First-principles data

Compound  Case  Functional  Remark  log10 of the effective defect diffusivity in cm²/s at 100 °C, Fermi level at the conduction band minimum, including trapping at charge 0  log10 of the effective defect diffusivity in cm²/s at 200 °C, Fermi level at the conduction band minimum, including trapping at charge 0  log10 of the effective defect diffusivity in cm²/s at 300 °C, Fermi level at the conduction band minimum, including trapping at charge 0  log10 of the effective defect diffusivity in cm²/s at 400 °C, Fermi level at the conduction band minimum, including trapping at charge 0
O-vacancy defect in an a-Ga-Zn-O film composition of Ga:Zn = 1:5 (atomic)  150-atom supercell, sample 7  HSE06 (relaxed in HSE06) + transition-state theory with r2SCAN prefactors  a learned potential made the glass; not checked against measurements; corrected for the glass's own relaxation  -22.6  -18.1  -15.2  -13.2